HSE06 gives the (11-20) surface of UPt (space group R-3m) (8.5 Å film) (remark: doubtful) a work function of 3.6 eV.

r2SCAN predicts that a neutral Al interstitial in AgAl7 (space group #123) (32-site supercell) has a largest shift of a host atom of 2.214 Å.

r2SCAN gives Zr8NbMoGa6 (space group #121) an energy of formation of -0.6 eV per atom.

PBEsol gives a neutral Ni vacancy (site 2 of 3) in FeNi7 (space group P4/mmm) (32-atom cell, Fe-rich) a defect formation energy of 1.8 eV.

MACE-MPA-0 (machine-learned potential) predicts that Ta2AgPd3Cu2 (space group I4/mmm) has a volume of 15 Å³ per atom.

PBEsol gives a neutral Al vacancy defect (next to 10 Al and 2 Cr) in CrAl7 (space group #225) (32-site supercell) a density of states within about 0.4 eV of the Fermi level of 0.495 states/eV per atom, a spin polarisation near the Fermi level of 7.09 % and a largest spin moment on one atom of 2.795 μB.

rVV10 predicts that N substituting for Se (site 1 of 7) in ZrSn3SSe7 (space group #1) (1 of 14 replaced) has a computed gap between filled and empty levels of 0.000 eV.

HISS predicts that the (11-20) face of Zr2Ni3Sn2 (space group #160) (6.5 Å thick film) has a density of states within about 0.2 eV of the Fermi level of 0.496 states/eV per atom.

SG4 gives Y substituting for Zr in HfZrTiPd4As4 (space group Pm) (1 in 4) (remark: doubtful: it includes the strain energy of another functional's geometry) a substitution energy of -0.1 eV.

r2SCAN gives the (110) face of YSc4 (space group #87) (20.7 Å thick film) a computed band gap of 0.0 eV.

BEEF-vdW gives W substituting for Ta in NaBi2TaO6 (space group #146) (1 of 4 replaced) (remark: doubtful: it includes the strain energy of another functional's geometry) a substitution energy of 3.7 eV.

PBEsol predicts that HfV (space group #221) has a computed band gap of 0.0 eV.

optB88-vdW gives a neutral S vacancy defect in 1T-SnSSe (27-atom supercell, referenced to the pure elements) (remark: doubtful: it includes the strain energy of another functional's geometry) a defect formation energy of 1.7 eV.

PBEsol gives Pt substituting for Ni in MnFePdNi (space group #156) (doped with 11.1% platinum) (remark: doubtful) a density of states within about 0.4 eV of the Fermi level of 1.165 states/eV per atom, a spin polarisation near the Fermi level of 1.62 %, a net spin moment of the cell of 2.704 μB and a largest spin moment on one atom of 1.793 μB.

PBEsol+DMFT predicts that the (10-10) surface of BaRh2In (space group P63/mmc) (12.0 Å film) has a largest lasting moment of a d shell in the paramagnet of 0.134 μB, a largest instantaneous moment of a d shell of 1.154 μB and a mass enhancement of the quasiparticles of 1.207.

HSE06 gives the (10-10) face of TaIrAl (space group #189) (19.3 Å thick film) (remark: doubtful: it includes the strain energy of another functional's geometry) a surface energy of 2.8 J/m².

r2SCAN predicts that the (10-10) face of Pd2Bi (space group #189) (20.0 Å thick film) has a surface energy of 0.9 J/m².

r2SCAN predicts that the (11-20) face of BaMg2Zn2Ge2 (space group #166) (11.2 Å thick film) has a density of states within about 0.2 eV of the Fermi level of 0.235 states/eV per atom.

PBE0 predicts that NaLiZnTe2 (space group #156) has a computed band gap of 2.4 eV.

LDA predicts that a neutral Al-on-P antisite in In2Al2PSb3 (space group Pm) (32-atom cell, from the pure elements) (remark: doubtful: it includes the strain energy of another functional's geometry) has a defect formation energy of 1.6 eV.

r2SCAN gives Ru substituting for Fe in FeCo2Ga (space group #225) (1 of 8 replaced) a substitution energy of 0.7 eV.

HSE06 predicts that the (10-10) face of Sr2RuGa3 (space group #194) (14.9 Å thick film) (remark: doubtful: it includes the strain energy of another functional's geometry) has a surface energy of 0.7 J/m².

HSE06 gives AlB3P2As2 (space group #156) (remark: doubtful: it includes the strain energy of another functional's geometry) an energy of formation of -0.1 eV per atom.

PBEsol gives the (11-20) face of NaRhSe2 (space group #166) (3.8 Å thick film) (remark: doubtful) a work function of 4.2 eV.